First-principles data

beta-gallium oxide, Ir replacing Ga (IrGa), charge +1, spin 1/2, on the Ga site with 6 O at a mean 2.00 Å, about Cs symmetry, nucleus: Ga with 6 O at 1.92 to 2.10 Å, 3.1 Å from the atom with the most spin, mean of 2 alike by r2SCAN on HSE06 geometries -> ⁶⁹Ga quadrupolar coupling constant CQ 11.3 MHz, ∫(ρ↑ − ρ↓) dV over the atom's Voronoi cell -0.001 electrons
Cl_i in a-Ga-Zn-O (Ga:Zn = 2:1), mean over sites, EF = E_CBM, vs. ½Cl₂ by HSE06 (relaxed in HSE06) (remark: a learned potential made the glass; not checked against measurements) -> formation energy of the defect in the -1 charge state -1.33 eV
H_i in a-In-Ga-Zn-O (In:Ga:Zn = 1:3:6), sample #7, 154 atoms by r2SCAN + transition-state theory (remark: a learned potential made the glass; the activation energy is too high, to judge by measurements) -> log10 of the defect diffusion coefficient in cm²/s at 100 °C, with the Fermi level at the CBM and trapping at charge -1 -15.5, log10 of the defect diffusion coefficient in cm²/s at 200 °C, with the Fermi level at the CBM and trapping at charge -1 -12.5, log10 of the defect diffusion coefficient in cm²/s at 300 °C, with the Fermi level at the CBM and trapping at charge -1 -10.5, log10 of the defect diffusion coefficient in cm²/s at 400 °C, with the Fermi level at the CBM and trapping at charge -1 -9.2
the gas-phase dissociative ionization e⁻ + Se(NH2)(NHtBu) → Se(NH2)⁺ + NHtBu + 2 e⁻ by CCSD(T)//ωB97X-D3(BJ) (remark: not checked against measurements) -> minimum energy thermochemically required for the reaction at 0 K 10.72 eV
scission of the Si-O bond of Si(C₂H₅)(CH₃)₂-OSiH₃ by water in aqueous medium, with Si(C₂H₅)(CH₃)₂-OSiH₃ a cluster model of a silylated oxide or low-k film, microsolvated by 3 additional waters, in pure water, direct adduct-free channel by PBE0-D3(BJ)/SMD//B3LYP-D4 (remark: this method missed its lab check) -> Gibbs energy change ΔG for forming the prereaction complex from the separated reactants at 25 °C 18.3 kJ mol⁻¹, Gibbs energy of the transition state relative to the separated reactants (Si-O forms and Si-O breaks, 25 °C) 136.7 kJ/mol, ΔGPC relative to isolated reactants (T = 25 °C) 24.8 kJ mol⁻¹
copper in Fm3̄m, cubic, free-standing (110) slab, 1.14 nm thick,, 9 atomic layers thick, top surface covered by an ordered nitrogen overlayer at 5.5 atoms nm⁻² by PBEsol on rescaled r2SCAN geometries (remark: not checked against measurements) -> adsorption energy per N atom relative to ½ N₂ (negative = bound, no ZPE) 0.91 eV
diamond (carbon), complex formed by a substitutional Be impurity and a substitutional S impurity (BeC–SC), charge -1, spin 1/2, about Cs symmetry, nucleus: C with 3 C at 1.50 to 1.54 Å and 1 S at 1.78 Å, 1.78 Å from the atom with the most spin by r2SCAN on HSE06 geometries (remark: in a test radical the isotropic part was over 25% off the all-electron value) -> A_iso(¹³C) 158 MHz, dipolar ¹³C hyperfine coupling constant T (A∥ = a_iso + 2T) 8.92 MHz
BCl₃/4H-SiC(112̄0) (bare), adsorbed as the whole molecule, 0.93 per square nanometre by r2SCAN+rVV10 (remark: this method missed its lab check; at best metastable, as a reacted form is lower in r2SCAN+rVV10) -> energy of adsorption, negative when adsorption is favorable -3.20 eV
an adlayer of OH on Al/Cu-terminated η2-CuAl(001) (axes b < c < a), 1.23 nm² cell by r2SCAN+rVV10//rev-vdW-DF2 (remark: not checked against measurements; the surface itself rearranges) -> mean formation energy per adsorbate at 4.1 per nm², against H₂O(g) and H₂(g) -1.57 eV, mean formation energy per adsorbate at 6.5 per nm², against H₂O(g) and H₂(g) -1.55 eV
indium zinc oxide (amorphous, 2 In per 1 Zn), O atom (of a hydroxyl; neighbours In at 2.08 Å (which has 5 O), In at 2.10 Å (5 O); H at 0.997 Å; 1.0 Å from the defect) at interstitial H (charge +1; as a hydroxyl; nearest metals Zn at 2.5 Å, In at 2.6 Å, In at 2.7 Å, In at 3.1 Å and Zn at 3.1 Å) by LAK on r2SCAN geometries (remark: such values missed their lab check; a learned potential made the glass; includes a lasting rearrangement of the glass; the sign means little, as η is near 1) -> C_Q (e²qQ/h) of ¹⁷O 5.31 MHz, EFG asymmetry parameter η 1
elementary step N₂H₄* → NH₂NH* + H* on Br-covered Mo(321) with 6.3 preadsorbed Br atoms per nm², 1.11 nm² of surface per periodic cell by harmonic transition-state theory on optB88-vdW//rev-vdW-DF2 (remark: the same calculation in rev-vdW-DF2 missed its lab check on clean surfaces' barriers; the barrier may be too high, as the path starts above the reactants' lowest state) -> log10 of the forward rate coefficient in s⁻¹ at 200 °C 6.4, log10 of the forward rate coefficient in s⁻¹ at 300 °C 7.5, log10 of the forward rate coefficient in s⁻¹ at 400 °C 8.3, lg(k_rev/s⁻¹) at 300 °C, site-normalised, unit coverages -0.2
AlSb in F-43m, Ti on Al's site, charge -1, 2 unpaired electrons, no free-carrier scattering, 1e20 defects/cm³ by PBEsol (partly with r2SCAN force constants) + T-matrix and Boltzmann transport (remark: the same calculation in r2SCAN missed its lab check on dopants that give free carriers; leaves out scattering by the defect's spin or reorientation) -> avg. phonon-defect scattering rate (ΔM only, f = 0.5 THz) 0.0025 ns⁻¹, avg. phonon-defect scattering rate (ΔM only, f = 1 THz) 0.061 ns⁻¹, avg. phonon-defect scattering rate (ΔM only, f = 1.5 THz) 1.1 ns⁻¹, avg. phonon-defect scattering rate (ΔM only, f = 2 THz) 2.6 ns⁻¹, avg. phonon-defect scattering rate (ΔM only, f = 3 THz) 0.74 ns⁻¹
α-cristobalite SiO2(101) with 4.9 single silanols per nm², etch step (*O)3Si(NH2) + HF(g) + H2O(g) → (*O)2SiF(NH2) + *OH + H2O(g) (HF breaking the Si-O back bond, with H2O as the proton's relay), 1.63 nm² cell by r2SCAN+rVV10 (remark: this method missed its lab check on barriers; a better way to the gas may need less; a proton is already shared or passed in the adsorbed state; other bonds change too) -> largest forward energy span between any two states of the reaction profile, including desorption 1.81 eV
monoclinic zirconia, complex formed by Al replacing Zr and Ge replacing Zr (AlZr–GeZr), ground-state configuration in each charge state by HSE (remark: not checked against measurements) -> algebraically smallest eigenvalue of Pij, the elastic dipole tensor, in the -1 charge state with EF at the valence-band edge (positive if the crystal expands) -19.0 eV, intermediate principal value of the elastic dipole tensor (positive = expansive) for charge state -1, Fermi level at the VBM -9.6 eV, maximum eigenvalue of the elastic dipole tensor Pij for q = -1 and EF = E_VBM (positive = expansive) -1.5 eV
indium gallium oxide (amorphous, 1 In per 1 Ga), O atom (bonded to 3 In and 1 Ga; 2.86 Å from the defect) at an O vacancy holding two H (charge 0; as two H on metals; the missing O was bonded to 2 In and 1 Ga; nearest metals Ga at 1.7 Å, In at 2.2 Å, In at 2.2 Å, In at 3.6 Å and Ga at 3.7 Å) by r²SCAN (remark: not checked against measurements; a learned potential made the glass; with the core hole its sign may differ) -> O 1s binding energy shift in the initial-state approximation, relative to the O mean in the pristine film 0.61 eV, initial-state O 1s core-level binding energy shift relative to the same atom in the defect-free structure -0.01 eV
uncovered (111) face of platinum, surface Pt atom (bonded to 9 Pt, and to Ga of the adsorbate; level with the adsorbate-free surface's top heavy atom; one of 3 alike) beside the adsorbed product of the step GaMe3 → GaMe2* + Me*, adsorbate coverage of 0.94 per nm² by r2SCAN ΔSCF on r2SCAN+rVV10 geometries (remark: its lab check passed, but had no case like this; the program warned about the relaxation's electronic state; the product may have lower forms) -> EB(Pt 4f7/2) (EF = 0, calibrated to one experimental line) 70.90 eV, XPS chemical shift of Pt 4f7/2 from the substrate component -0.17 eV, Pt 4f7/2 core-level shift excluding final-state screening, relative to the same line of the substrate -0.38 eV, core-hole screening contribution to the Pt 4f7/2 BE shift relative to the substrate signal 0.21 eV
elementary step HCl* + O* ⟶ OH* + Cl* on O-precovered Ru(0001) at 9.8 O per nm², 1.02 nm² of surface per periodic cell by RPBE//rev-vdW-DF2 (remark: the clean surface's value is doubtful) -> transition-state destabilisation relative to the clean surface, both energies referenced to the gas (positive = less stable) 0.99 eV
Si dangling bond with one Ge, one O and one Si neighbour near the interface of HfO₂/SiO₂ on (001)-oriented Si₀.₅Ge₀.₅ strained to Si, 0.7 Å into the Si0.5Ge0.5 from interface 1, the upper (001) face of Si0.5Ge0.5 against SiO2, total charge 0, reaction: Si• + NH3 → Si-NH2 + H by r2SCAN+rVV10 (remark: one path at one site in one model; the released atom ends up bonded, not free; not checked against measurements) -> ETS − EIS 2.80 eV, reverse barrier 1.56 eV, reaction energy ΔEr (EFS − EIS) 1.23 eV
Ge–O rupture in Ge(GeH₃)(OH)₂–OGeH₃ by HF in aqueous medium (cluster model, native GeOx), microsolvated by 3 extra waters, 1 mol/L etchant, associative route by B3LYP-D4/C-PCM (remark: this method missed its lab check) -> rise in G at 25 °C evaluated between the same two points as the ωB97M-V barrier 54.4 kJ mol⁻¹
amorphous indium gallium zinc oxide with an atomic ratio of In:Ga:Zn = 2:1:3, O atom (neighbours Ga at 1.86 Å (which has 4 O), Zn at 2.02 Å (4 O), Zn at 2.04 Å (4 O), In at 2.20 Å (5 O)), quenched sample no. 2, free of defects, convolved with a 1 eV broadening function, energies calibrated on the observed peak of ZnO by LAK with a full core hole on r2SCAN geometries (remark: not checked against measurements; a learned potential made the glass) -> σ_peak (O K-edge absorption, 1st of 3 peaks) 1.10 Mb, cross section at the 2nd of 3 maxima in the O K-edge NEXAFS 1.17 Mb, O K-edge XANES peak cross-section (peak 3 of 3) 0.32 Mb
β-Si3N4(0001) with 6.0 NH2 and 6.0 NH per nm², band of the N-H stretch of hydrogen-bonded NH2 bonded to Si (the lower in wavenumber of 2 such; one mode per cell) at the reacting site after the step N-HfCl(NH2)2* + NH3 → N-Hf(NH2)3* + HCl (earlier: HfCl4 binds at N-H and loses Cl as HCl, then NH3 replaces the grafted group's Cl with NH2, releasing HCl (twice)), 1.5 nm² cell by GGA-PBEsol (remark: such values missed their lab check in r2SCAN+rVV10; the product may have lower forms) -> ω_harm 3042 cm⁻¹
gaseous BHMe, name: hydrido(methyl)boron by binary-encounter-Bethe (BEB) theory on G0W0 levels//ωB97X-D3(BJ) (remark: not checked against measurements) -> incident electron energy at maximum ionization cross section 67 eV
splitting of the silicon–bromine bond of Si(SiH₃)₃–Br (a cluster mimicking silicon etched with a halogen) by HF₂⁻ in water, microsolvated by 6 extra waters, 1 mol/L etchant, associative route by PBE0-D3(BJ)/SMD//B3LYP-D4 (remark: this method missed its lab check) -> Gibbs energy change ΔG for forming the prereaction complex from the separated reactants at 25 °C 27.9 kJ mol⁻¹, ΔG_TS1 relative to the sum of the isolated reactants (Si–F bond making, T = 25 °C) 31.1 kJ mol⁻¹, ΔG(INT) vs. separated reactants (adduct, 25 °C) -5.9 kJ mol⁻¹, ΔGPC relative to isolated reactants (T = 25 °C) -6.1 kJ mol⁻¹
S substituted on the Co sublattice at the Si-terminated CoSi₂(111) ‖ Si-terminated 3C-SiC(111) coincidence interface, most compressed Co site, solute density 1/1.10 nm⁻², coincidence cell 9:13, twist 13.9°, ε(SiC) = 1.5%, 1.5% by r²SCAN (remark: not checked against measurements; an idealized interface, with no sites tried inside the SiC) -> impurity segregation energy with respect to a substitutional lattice site in bulk CoSi₂ (negative if bound) 0.78 eV
Ru(acac)2(CO)2 adsorbed on Al-terminated RuAl(100), acac: acetylacetonate by rev-vdW-DF2 -> vibrational zero-point energy change accompanying adsorption -0.09 eV, adsorbate-induced work function change, one adsorbate per 1.61 nm² 0.57 eV
amorphous In-Zn oxide (In:Zn = 1:1), O atom (neighbours Zn at 1.94 Å (which has 4 O), Zn at 2.04 Å (4 O), In at 2.17 Å (6 O), In at 2.45 Å (4 O); 3.85 Å from the defect) at an O vacancy (charge 0; the missing O was bonded to 1 In and 2 Zn; nearest metals Zn at 1.7 Å, In at 1.8 Å, Zn at 2.3 Å, Zn at 3.4 Å and Zn at 3.5 Å), 1 eV broadening, energy scale calibrated to ZnO's measured peak by LAK with a full core hole on r2SCAN geometries (remark: not checked against measurements; a learned potential made the glass; the structure isn't a minimum in HSE06) -> X-ray absorption cross section at the single peak of the oxygen K edge 0.89 Mb
gas-phase dissociation RhCp(C2H4) → Rh(C2H4) + Cp by CCSD(T)//ωB97X-D3(BJ) (remark: not checked against measurements; some of this molecule's thresholds have a large triples correction) -> energy required to break the bond at T = 0 K 3.53 eV
interstitial B at the Σ9 (221)[1-10] symmetric tilt grain boundary in fluorite CoSi2, solute coverage 0.79 atoms/nm² by LAK + Landauer transport (remark: the same calculation in r2SCAN missed its lab check on pure metals' clean boundaries; the solute hardly binds there; the solute's site lies off the boundary plane; may not be converged) -> added area-specific resistance vs. the undoped boundary 0.040 fΩ m²
amorphous indium gallium zinc oxide with an atomic ratio of In:Ga:Zn = 5:1:6, O atom (bonded to 2 In and 2 Zn; 2.93 Å from the defect) at an O vacancy holding two H (charge 0; as two H on metals; the missing O was bonded to 4 Zn; nearest metals Zn at 1.9 Å, Zn at 1.9 Å, Zn at 1.9 Å, Zn at 2.2 Å and Ga at 3.5 Å) by r²SCAN (remark: such values missed their lab check; a learned potential made the glass) -> C_Q (e²qQ/h) of ¹⁷O -1.63 MHz, EFG asymmetry parameter η 0.49
gallium zinc oxide (amorphous, 1 Ga per 2 Zn), Ga atom (bonded to 4 O at 1.82 to 1.89 Å) (the lower in coupling of 2 such), defect-free quenched configuration #7 by r2SCAN with semicore states (remark: such values missed their lab check; a learned potential made the glass) -> NQCC C_Q for Ga-71 15.0 MHz
TiN(111) capped by a complete O layer occupying the sites the next N layer would take, one O in three bearing H, band of the symmetric Ti-O stretch of OH bonded to three Ti (mixed with the Ti-O stretch of O bonded to three Ti; the higher in wavenumber of 2 such; 3 modes per cell), cell covering 0.9 square nanometres by r2SCAN+rVV10 (remark: not checked against measurements; an idealized termination) -> per-cell infrared absorption intensity for light polarized normal to the surface 0.0 km/mol
interstitial O in amorphous In-Ga oxide (In:Ga = 2:1), at a site where it rests at charge 0 as a peroxide ion, with O bonded to In at 2.18 Å, In at 2.23 Å, In at 2.26 Å, and O bonded to In at 2.17 Å, In at 2.43 Å, In at 2.56 Å by HISS (remark: a learned potential made the glass; not checked against measurements, and a related check on crystals missed; one site in one model) -> (0/2−) CTL below the CBM 1.49 eV